First-principles data

Formula; Symmetry; System; Method; Remark; Result
gas-phase reaction RuO4 + SiH(OSiH3)3 → RuH(O)3(OSi(OSiH3)3); -; "second reactant: a molecular model of a hydride; surface modeled: silica"; PW6B95-D3(BJ)//ωB97X-D3(BJ); "not checked against measurements; a species has a lower, rearranged form"; ΔrH(298 K) -50.4 kJ/mol
4-layer WSe2 with AbA CaC AcA CbC stacking; -; stacking written from the bottom layer up, anion sites capitalized; LDA; not checked against measurements; "absolute VBM position (referenced to the vacuum above) -5.137 eV; conduction band edge with respect to the vacuum level above the slab -4.134 eV"
amorphous MoO3 surface bearing 4.1 OH groups per square nanometer, a model of the native oxide on Mo metal; -; reaction O-H* + Hf(OiPr)4 → O-Hf(OiPr)3* + iPrOH (Hf(OiPr)4 = tetraisopropoxohafnium), 1.46 nm² supercell, gas pressure 10 Pa; transition-state theory on optB88-vdW//r2SCAN+rVV10; "r2SCAN+rVV10 missed its lab check on sticking probabilities; an upper limit; includes a rearrangement of the surface; no saddle was found; one patch of a glass that a learned potential made; with estimated vibrations"; "lg(r_net / s⁻¹) per site, competing pathways excluded, T = 150 °C 4.1; lg(r_net / s⁻¹) per site, competing pathways excluded, T = 250 °C 4.1; lg(r_net / s⁻¹) per site, competing pathways excluded, T = 350 °C 4.0; lg(r_net / s⁻¹) per site, competing pathways excluded, T = 450 °C 4.0"
Ti-doped tetragonal Hf0.5Zr0.5O2 (P42/nmc) with 6.25% of the cation sites substituted; -; film constrained in plane to the (111) net of the polar phase, biaxially strained by +1%, own lowest-energy orientation, alloy modeled by one Hf15Zr15Ti2O64 SQS; r2SCAN+rVV10; the tetragonal cell is distorted, and is tetragonal only on average; "average effective coordination number of Ti 4.9; average bond length lav of Ti 1.929 angstrom; average effective coordination number of Hf 6.1; average bond length lav of Hf 2.108 angstrom; average effective coordination number of Zr 6.7; average bond length lav of Zr 2.152 angstrom"
gas-phase dissociative ionization e⁻ + LaH(NHMe)2 → La(NHMe)2⁺ (rearranged) + H + 2 e⁻; -; -; ωB97M-V//ωB97X-D3(BJ); not checked against measurements; thermodynamic threshold energy at 0 K 7.58 eV
rutile titanium dioxide; P42/mnm; Ti-site Cu, charge -1, spin 1, about D2h symmetry, nucleus: Ti with 6 O at 1.92 to 2.04 Å, 3.52 Å from the atom with the most spin, mean of 4 alike; PBEsol on HSE06 geometries; hardly checked against measurements for such a metal; "⁴⁷Ti isotropic hyperfine coupling constant -0.63 MHz; ⁴⁷Ti anisotropic hyperfine coupling b (A∥ = a + 2b) -0.24 MHz"
an O vacancy near the interface of orthorhombic Hf0.5Zr0.5O2(100) on amorphous Al2O3; -; 0.0 Å into the amorphous Al2O3 from interface 1, total charge +1, reaction: H in the O vacancy → the vacancy + H on a nearby anion; r2SCAN; "one path at one site in one model; not checked against measurements"; Ea,fwd 2.69 eV
COH on Mo/N-terminated β-Mo2N(001); -; -; r2SCAN+rVV10//rev-vdW-DF2; the same calculation in rev-vdW-DF2 missed its lab check; formation energy referenced to gas-phase CH4, H2O and H2 1.14 eV
Sr-doped wurtzite ZnO with Sr on 16.7% of cation sites; -; zero stress, single Zn40Sr8O48 SQS, homogeneous polarization switching via the nonpolar h-BN-like phase; r2SCAN+rVV10; "this method missed its lab check; real films switch at far lower fields"; "Ec (intrinsic, max. path slope, forward) 18.7 MV/cm; intrinsic coercive field from the maximum slope of the switching path, backward 17.0 MV/cm"
organosilicate glass (SiCOH) with two methyl groups to three Si (modelled as Si27C18O45H54); -; one Ar atom; PBE0-D3(BJ) on r2SCAN+rVV10 geometries; "not checked against measurements; the glass is a bond-switching model; in some cells what the saddle joins is unconfirmed, or the top is approximate, as no saddle converged"; "gas permeation barrier, taken as the maximum insertion energy along the easiest path through the glass with respect to the free gas (median of 5 supercells) 0.19 eV; overall diffusion barrier along the optimal minimum-energy path (MEP) through the glass, referenced to the lowest-energy site (5-cell median) 0.37 eV"
the gas-phase dissociation InH(OtBu)⁺ → InH + OtBu⁺ (rearranged); -; -; ωB97M-V//ωB97X-D3(BJ); not checked against measurements; ΔE of dissociation at 0 K 1.08 eV
iPrOH adsorbed on Si(100)-(2×1), with one NH2 and one H on each dimer, and every NH2 on the same side of the row; -; molecularly adsorbed at 0.85 per nm²; r2SCAN+rVV10; -; "min. d(H···N), H-bond with the adsorbed molecule's O-H as the donor 1.86 angstrom; largest O-H bond length change, adsorbed minus free molecule 0.023 angstrom"
amorphous In-Ga-Zn oxide (In:Ga:Zn = 1:3:2); -; "Zn atom (bonded to 4 O; 3.34 Å from the defect) at an O vacancy holding two H (charge 0; as two H on metals; the missing O was bonded to 2 Ga and 1 Zn; nearest metals Ga at 1.7 Å, Zn at 2.0 Å, Ga at 2.0 Å, Ga at 3.1 Å and In at 3.4 Å)"; LAK on r2SCAN geometries; "such values missed their lab check; a learned potential made the glass; the sign means little, as η is near 1"; ⁶⁷Zn quadrupolar coupling constant C_Q -24.3 MHz
bare Ru(0001); -; "RuO4 adsorbed on a full inhibitor layer of bis(dimethylamino)dimethylsilane (bound by SiMe2(NMe2)2 → SiC6H17N2* + ½ H2; 1.9 per nm²), less one molecule per cell,, 1.57 nm² cell"; optB88-vdW//r2SCAN+rVV10; not checked against measurements; molecular adsorption energy (negative if bound) -4.46 eV
a-InGaZnO4 model prepared by cooling at 270 K/ps; -; "H atom (neighbours Ga at 1.52 Å (which has 3 O); nearest O at 2.46 and 2.69 Å) at an O vacancy holding two H (charge 0; as two H on metals; the missing O was bonded to 2 In and 1 Ga; nearest metals Ga at 1.8 Å, In at 2.3 Å, Zn at 2.8 Å, In at 2.9 Å and Zn at 3.5 Å)"; HSE06 on r2SCAN geometries; "such values missed their lab check, which had only other elements; a learned potential made the glass; includes a lasting rearrangement of the glass"; "²H quadrupole coupling C_Q (eQV_zz/h) 0.086 MHz; ηQ 0.06"
the reaction Pt(acac)* → Pt* + acac* on Pt(111); -; acac: acetylacetonate; r2SCAN+rVV10//rev-vdW-DF2; this method puts whole depositions too far uphill; ΔE of reaction with adsorbates at infinite separation 0.36 eV
silica; P3121; α-quartz-type, [2-1-10] compressive loading, uniaxial stress conditions; r2SCAN; -; "transverse strain ε⊥ orthogonal to [01-10] and the load under an applied compressive strain of 12% 0.6 %; transverse strain ε⊥ orthogonal to [01-10] and the load under an applied compressive strain of 14% 0.7 %; transverse strain ε⊥ orthogonal to [01-10] and the load under an applied compressive strain of 16% 0.9 %; transverse strain ε⊥ orthogonal to [01-10] and the load under an applied compressive strain of 18% 1.3 %; transverse strain ε⊥ orthogonal to [01-10] and the load under an applied compressive strain of 19% 1.5 %; transverse strain ε⊥ orthogonal to [01-10] and the load under an applied compressive strain of 20% 1.8 %"
adlayer of acac on Sc/Si-terminated ScSi(010) (axes c < a < b); -; 1.6 nm² cell, acac: acetylacetonate; optB88-vdW//rev-vdW-DF2; "not checked against measurements; lies above a mixture of thinner and denser layers in rev-vdW-DF2"; "average formation energy ΔE_form per adsorbed species at 1.3 adsorbates/nm², with gaseous CH4, H2O and H2 as references 1.85 eV; average formation energy ΔE_form per adsorbed species at 1.9 adsorbates/nm², with gaseous CH4, H2O and H2 as references 1.77 eV"
CH3CCHC(CH3)O* → CH3CCH* + CH3CO* on Si-terminated CoSi2(111); -; -; rev-vdW-DF2; not checked against measurements; ΔE of reaction with adsorbates at infinite separation -0.24 eV
bare MgO(100); -; "Cl atom (bonded to Si, and to Mg of the surface; Cl-Si 2.13 Å, Cl-surface Mg 2.74 Å) of intact adsorbed Si2Cl6, coverage 0.71 per nm²"; PBEsol ΔSCF on r2SCAN+rVV10 geometries; "its lab check passed, but had no case like this; a bond of the surface opens"; Cl 2p3/2 core-electron binding energy (CEBE) from the adsorbate-free substrate's vacuum level on a scale anchored to one measured line 204.04 eV
H-adsorbed Cu(100) (θ = 11.8 H/nm², initially adsorbate-free surface); -; reaction H(g) → H(surface), periodic surface cell, 1.01 nm² in area; rev-vdW-DF2//r2SCAN+rVV10; r2SCAN+rVV10 missed its lab check; average reaction energy from zero to this coverage -2.55 eV
beta-Si3N4; P63/m; Nb on Si's site, net spin 1 μB at charge -2 and 0 μB at charge -3; HSE06; one charge is never the lowest (negative U); "(2-/3-) thermodynamic transition level above the valence band edge 5.72 eV; (2-/3-) thermodynamic transition level below the conduction band edge 0.04 eV"
wurtzite aluminum nitride; -; Al antisite on the N site, charge +3, spin 1/2, about C1 symmetry, nucleus: N with 4 Al at 1.81 to 1.89 Å, 3.07 Å from the atom with the most spin; HSE06; this charge is never the stable one; "nitrogen-14 hyperfine interaction tensor eigenvalue closest to zero 13.1 MHz; ¹⁴N principal hyperfine coupling constant (middle by magnitude) 13.3 MHz; largest-magnitude principal value of the ¹⁴N hyperfine tensor 22.6 MHz; core polarisation term of the ¹⁴N isotropic HFCC -2.81 MHz"
reaction Al(iPr-amd)Cl* → AlCl* + iPr-amd* on Al-terminated θ-CuAl2(001); -; iPr-amd: N,N'-diisopropylacetamidinate; r2SCAN+rVV10//rev-vdW-DF2; the same calculation in rev-vdW-DF2 missed its lab check; activation energy (Ea) relative to the adsorbed reactant state 0.92 eV